First-principles data

ZrVCuAgGa4 [Pmm2] was studied in HSE06 hybrid DFT, where its calculated band gap equals 0.0 eV.

A neutral vacant I site in Cu2ZnI4 [I-42m] (35 atoms per supercell) was studied in PBEsol+SOC, where its net spin moment of the cell equals 0.993 μB, its largest spin moment on one atom equals 0.251 μB and its largest orbital moment on one atom, in size equals 0.005 μB.